First-principles data

Ti36Al54O10 in amorphous form, simulated melt quench, clamped nuclei | r2SCAN + Kubo-Greenwood on PBEsol geometries (remark: this method missed its lab check on glasses; a learned potential made the glass) | zero-temperature resistivity 201 μΩ·cm
loss of one I atom from adsorbed MoO2I2 to the Mo(111) surface, leaving MoO2I* and I* | RPBE//rev-vdW-DF2 (remark: a bond is so stretched that an adsorbate may be little more than its pieces; it probably has a faster way to split) | E_a from the adsorbed reactant 0.50 eV
indium gallium oxide (amorphous, 1 In per 2 Ga), O atom (bonded to 3 Ga; 3.55 Å from the defect) at interstitial H (charge -1; as a hydroxyl; nearest metals Ga at 2.4 Å, In at 2.7 Å, Ga at 2.8 Å, Ga at 3.1 Å and Ga at 3.2 Å) | r²SCAN (remark: such values missed their lab check; a learned potential made the glass; metals trap two of the electrons, and in HSE06 such forms are almost never as stable as charge +1; includes a lasting rearrangement of the glass) | NQCC C_Q for ¹⁷O 6.44 MHz | EFG tensor asymmetry 0.26
ordered Hf0.5Zr0.5O2 (space group Pc), (Sc_Hf–C_O) defect complex, polar orthorhombic phase, Hf and Zr in alternate (001) planes, charge +2, spin 1/2, on the O site with 1 Hf and 2 Zr at a mean 2.11 Å, about C1 symmetry, nucleus: C with 2 O at 1.36 to 1.41 Å, 1 Zr at 2.22 Å, 1 Sc at 2.26 Å and 1 Hf at 2.66 Å, part of the defect and with the most spin | HSE | isotropic ¹³C hyperfine coupling constant 66.5 MHz | anisotropic ¹³C HFC A_aniso (A∥ = A_iso + 2A_aniso) 60.6 MHz | Voronoi atomic spin population ρ 0.538 electrons | atomic s spin population ρ_s (PAW sphere) 0.019 electrons | p-orbital spin population in the atom's PAW sphere 0.299 electrons
an N vacancy with added 2 F near the interface of SiO2 on GaN(1-100), 0.5 Å into the GaN from interface 1 | r²SCAN (remark: one site in one model; its depth differs with its charge; the same calculation in HSE06 missed its lab check) | energy of the +1/-1 transition level relative to the valence-band edge of GaN 2.34 eV
AlCl2 adsorbed on Al/Cu-terminated θ-CuAl2(101) | r2SCAN+rVV10//rev-vdW-DF2 (remark: the same calculation in rev-vdW-DF2 missed its lab check) | E_f [reference phases: Al(s), HCl(g), H2(g)] -3.17 eV
the reaction SiHCl3* → SiHCl2* + Cl* on Ni-terminated δ-Ni2Si(100) (axes b < a < c) precovered with 22.9 Ni per nm², 1.05 nm² cell | harmonic transition-state theory on rev-vdW-DF2 (remark: this method missed its lab check on clean surfaces' barriers; an adsorbed state may be short-lived; it may split as it lands; the saddle is mainly another motion than the bond's breaking) | decadic logarithm of the forward rate coefficient in s⁻¹ at 200 °C 10.0 | decadic logarithm of the forward rate coefficient in s⁻¹ at 300 °C 10.4 | decadic logarithm of the forward rate coefficient in s⁻¹ at 400 °C 10.7
the reaction NiCp(NO)* → Ni(NO)* + (Cp)* on Al/Ni-terminated NiAl(110) precovered with 4.3 C2H5 per nm², 0.94 nm² cell | optB88-vdW//rev-vdW-DF2 (remark: the same calculation in rev-vdW-DF2 missed its lab check on clean surfaces' barriers; the layer rearranges into a higher form than its reference, and a lower one may exist; a lower path may have been missed; only an estimate, as no saddle converged) | E_a from the adsorbed reactant 2.08 eV | E_TS − E(gas-phase reactant) 0.44 eV
hydroxylated α-cristobalite SiO2(101) (single silanols, 4.9 OH/nm²), O atom (in C4H13N2O3Si; bonded to H and O; accepting an H bond from O, donating an H bond to O) of the adsorbed product of the step O-SiH(NMe2)2* + O3 → O-SiH(NMe2)(NMeCH2-OOOH)* (earlier: SiH(NMe2)3 binds at O-H and loses NMe2 as HNMe2), surface coverage 0.61 nm⁻² | HSE06 ΔSCF on r2SCAN+rVV10 geometries (remark: not checked against measurements; the product may have lower forms; less sure, as electrons probably drifted into a level that the hole pulls down) | ΔBE(O 1s) vs. O bonded to O in O3(g) -2.18 eV
antipolar Pbca phase of ZrO2 with uncompensated oxygen vacancies at 3.12% of the oxygen sites, epitaxially constrained to the polar phase's -2% biaxially strained (111) plane, in its own most stable orientation, Zr32O62 cell | HSE06 on r2SCAN+rVV10 geometries (remark: not checked against measurements) | computed band gap E_g (counting any defect levels) 1.93 eV
wurtzite ZnO (space group P63mc), F on O's site next to Sn on Zn's site, in its lowest form at each charge | HSE (remark: the pair may not be bound; not checked against measurements) | minimum principal component of the elastic dipole tensor, charge state +3, Fermi level at the valence band maximum (positive for expansion) 17.4 eV | intermediate principal value of the elastic dipole tensor (positive = expansive) for charge state +3, Fermi level at the VBM 24.2 eV | largest principal value of the elastic dipole tensor in charge state +3 with the Fermi level at the VBM (positive for lattice expansion) 24.2 eV
rutile TiO2, Ni_Ti center, charge +1, spin 1/2, about C1 symmetry, nucleus: O with 1 Ni at 1.88 Å and 2 Ti at 1.90 to 2.07 Å, 2.62 Å from the atom with the most spin | DD-PBE0 on HSE06 geometries (remark: this charge is never the stable one; the ground state is unsure) | isotropic ¹⁷O HFCC -3.90 MHz | anisotropic part b of the ¹⁷O hyperfine interaction (A∥ = a_iso + 2b) -4.72 MHz | electric quadrupole interaction constant eQV_zz/h of O-17 -7.10 MHz | Voronoi atomic spin population ρ 0.021 electrons
baddeleyite (ZrO2), (V_O–Sr_Zr) defect complex, charge -1, spin 1/2, on the O site with 3 Zr at a mean 2.09 Å, about C1 symmetry, nucleus: Zr with 7 O at 2.04 to 2.29 Å, 3.53 Å from the atom with the most spin | r2SCAN on HSE06 geometries (remark: hardly checked against measurements for such a metal; much of the isotropic part may be the PAW potential's error; the isotropic part is numerically unsure by about 3 MHz; the orbital term is left out, and may be large; the isotropic part lacks core polarization; in a test radical the isotropic part was over 25% off the all-electron value) | isotropic hyperfine parameter a for zirconium-91 -8.48 MHz
H-covered InN(0001) surface, reaction B(C2H5)3(g) + H* → B(C2H5)2* + C2H6(g) (exchange with a surface group; the molecule's C atom bonds to the surface group's H atom, and the rest of the molecule stays on the surface) at a surface In atom, θ_H = 0.75 ML, cell area 1.30 nm² | r2SCAN+rVV10 | Bader charge of the reacting In atom at the transition state 1.24 e | Bader charge of the reacting H atom at the transition state -0.34 e | Bader charge of the reacting B atom at the transition state 1.62 e | Bader charge of the reacting C atom at the transition state -0.21 e
β-ZrF4(100) + 1 ZrF4 unit, ligand transfer F* + AlCl3 → Cl* + AlFCl2, which hands Cl to the added Zr atom (originally bonded to 6 F), 1.54 nm² surface cell | transition-state theory on HSE06-D3(BJ)//r2SCAN+rVV10 (remark: r2SCAN+rVV10 missed its lab check on barriers; a lower path may exist; the products lie above the transition state) | log10(k/s⁻¹) from the adsorbed state at 150 °C 1.9 | log10(k/s⁻¹) from the adsorbed state at 250 °C 3.7 | log10(k/s⁻¹) from the adsorbed state at 350 °C 5.0
cubic ZnS (F-43m) doped with Br on 3.12% of the S sites (8.0×10²⁰ cm⁻³), periodically doped with neutral impurities, r2SCAN cell parameters from before doping, excluding SOC | r²SCAN (remark: the same calculation in HSE06 missed its lab check; the sampled k-points may miss some valleys) | increase in the optical gap ΔE_g,opt (undoped host, equal electron density in jellium) 1.101 eV | optical mass of the pristine host at the same free-electron density with compensating jellium 0.454 m_0 | unscreened plasma frequency of the undoped host with the same number of electrons in a jellium background 1.56 eV
otherwise clean AlN(10-10) surface, reaction H2(g) + Cl* → H* + HCl(g) (exchange with a surface group; the molecule's H atom bonds to the surface group's Cl atom, and the rest of the molecule stays on the surface) at a surface Al atom, next to an H-covered N atom, in-plane cell area 1.23 nm² | rev-vdW-DF2//r2SCAN+rVV10 (remark: not checked against measurements; no saddle was found) | forward reaction barrier from the adsorbed state 2.55 eV
H3O⁺-assisted cleavage of the Ge–O bond by HF in water for the Ge(OH)-OGeOH cluster model of GeO, associative mechanism, 3 additional explicit waters, preformed etchant complex at 1 mol/L | ωB97M-V/SMD//B3LYP-D4 (remark: this method missed its lab check) | maximum Gibbs energy rise from the reactants or any minimum to a later transition state at 25 °C 22.0 kJ mol⁻¹ | common logarithm of the transition-state theory (TST) rate per bond per second with 1 molar pre-associated etchant at 25 °C 8.9
wurtzite GaN, (In_Ga–Be_Ga) defect complex, charge 0, spin 1/2, about C1 symmetry, nucleus: N with 3 Ga at 1.94 Å, with the most spin | PBEsol on HSE06 geometries | ¹⁴N isotropic hyperfine coupling constant 18.0 MHz | ¹⁴N anisotropic hyperfine constant b (A∥ = a + 2b) 25.0 MHz | C_Q(¹⁴N) 2.39 MHz | Voronoi atomic spin population ρ 0.548 electrons
Si vacancy near the Al2O3/Si(001) interface, 1.8 Å into the Si from interface 2, the lower (001) face of Si against Al2O3, at a site bonded to 4 Si, Fermi level at the VBM of Si, against Si | HSE (remark: one site in one model; includes a wider rearrangement of the stack; not converged with the cell's size; not checked against measurements) | defect formation energy in charge state +2 2.10 eV
clean GaAs(001)-c(4×4)β, strained by −3.0% in its plane, neutral Si atom on Ga's site, 1.20 nm² surface cell | rev-vdW-DF2//r2SCAN+rVV10 (remark: r2SCAN+rVV10 missed its lab check) | segregation energy, atomic layer 9 → atomic layer 3 (negative values favor segregation) -0.67 eV | segregation energy, atomic layer 9 → atomic layer 5 (negative values favor segregation) -0.29 eV | energy change on moving the solute from the ninth to the seventh atomic layer (negative if favourable) -0.12 eV
bare Co(0001), C atom (bonded to H, 2 C and Hf; one of 10 alike) of intact adsorbed HfCp2Cl2, coverage 1.19 per nm² | RPBE ΔSCF on r2SCAN+rVV10 geometries (remark: its lab check passed, but had no case like this; the hole is probably overscreened in this small cell; a charge-transfer final state, so the main line may lie higher) | BE(C 1s) relative to the Fermi edge with single-line experimental calibration 285.04 eV
amorphous Al2O3/amorphous In3GaZn2O8 heterostructure, Al atom (bonded to 1 F at 1.73 Å and 3 O at 1.77 to 1.80 Å; bonded to the added F; 1.3 Å into the amorphous Al2O3 from the interface) at an O vacancy with added H and F (charge +2; 1.5 Å into the amorphous Al2O3 from the interface) in a stack | r2SCAN ΔSCF on HSE06 geometries (remark: atoms' shifts narrowly missed their lab check; one small model of the interface; includes a wider rearrangement of the stack; the frozen core made Al's shifts 12% off in test molecules) | Al 2p core-level shift relative to the same atom in the defect-free structure 0.75 eV
single Co adatom at an A step (with a square microfacet) of Os(0001) | r2SCAN+rVV10 (remark: this method missed its lab check on metal adatoms) | step-foot adsorption energy, E_ads = E(slab+atom) − E(slab) − E(atom) -5.356 eV